According to HSE06, intrinsic part, bands filled at 300 K, LiSnBi3 (R-3m, #166) has a σ_SH (HSE06) of 558 ħ/e S/cm and a HSE06 intrinsic SHC for a spin current polarized along its flow direction of 125 ħ/e S/cm.
According to HSE06, intrinsic part, bands filled at 300 K, MnP-type iridium monosilicide (Pnma, #62) has a σ_SH (HSE06) of 129 ħ/e S/cm and a HSE06 intrinsic SHC for a spin current polarized along its flow direction of 172 ħ/e S/cm.
According to HSE06, intrinsic part, bands filled at 300 K, In4Bi3Sb (P4mm, #99) has a σ_SH (HSE06) of 679 ħ/e S/cm and a HSE06 intrinsic SHC for a spin current polarized along its flow direction of 267 ħ/e S/cm.
At the HSE06, intrinsic part, bands filled at 300 K level, BiSb3 (R-3m, #166) shows a σ_SH (HSE06) of 472 ħ/e S/cm and a HSE06 intrinsic SHC for a spin current polarized along its flow direction of 199 ħ/e S/cm.